Simulation summary

Within r2SCAN, Mo1 V6 W5 [Immm, orthorhombic] is found to have a N(E_F) with SOC of 0.81 per eV per atom.
Within r2SCAN, Na2PtO2 [Immm] is found to have a r2SCAN-calculated gap in the absence of spin-orbit effects of 1.98 eV.
Within r2SCAN, Fe1 Mn6 Ru1 [Cmmm, orthorhombic] is found to have a magnetic polarization J of 1.03 T and a spin polarization at E_F of -48 %.
Within r2SCAN, TaCr2B6 [P6/mmm] is found to have an ε_2 at 3 eV excluding the intraband (Drude) term of 14 and an ε_2 at 5 eV excluding the intraband (Drude) term of 10.